Calculated properties

Compound & Space group & Case & Method & Result \\
\hline
cubic Ba₃SbI₃ & Pm-3m & - & HSE06 & calculated lowest direct bandgap 1.39 eV \\
VW6BC2 & Cmc21 & - & r2SCAN & shear modulus of elasticity 132 GPa; Young modulus 350 GPa \\
orthorhombic RbNi₃O₆ & Cmcm & - & r2SCAN+rVV10 & atomic volume 14 Å³/atom \\
LiSrP & P-6m2 & - & LAK & density ρ 3.06 g/cm³; formation energy ΔE_cp relative to the most competing phases 92 meV atom⁻¹ \\
rhombohedral lead hafnium oxide & R3c & - & r2SCAN+rVV10 & E_f -2.8 eV per atom \\
cubic Rb₂TlAlF₆ & Fm-3m & - & r2SCAN & density ρ 4.90 g/cm³; formation energy ΔE_cp relative to the most competing phases 14 meV atom⁻¹; E_coh per atom 4.42 eV per atom \\
tetragonal VMnSi & P4/nmm & - & PBE & E_f -0.4 eV per atom \\
elpasolite-type K2LiFeF6 & Fm-3m & element: Fe & r2SCAN+U (U by linear response) & r2SCAN+U band gap (on-site term only, from r2SCAN linear response) 4.48 eV \\
rhombohedral YCuTi₂S₆ & R-3 & - & r2SCAN+rVV10 & atomic volume 20 Å³/atom \\
trigonal NaSrFeF₆ & P-31c & - & r2SCAN+U & E_f -3.3 eV per atom \\
orthorhombic W₄MnB₅ & Cmcm & - & r2SCAN & density ρ 13.95 g/cm³; formation energy ΔE_cp relative to the most competing phases 17 meV atom⁻¹; E_coh per atom 6.99 eV per atom; electronic DOS g(E_F) 0.33 per eV per atom \\
anti-K2NiF4-type Sr₄Sb₂O & - & - & diffusion Monte Carlo on cohesion (with LDA's fixed nodes, against r2SCAN+rVV10) & DMC correction to the cohesive energy -0.27 eV per atom \\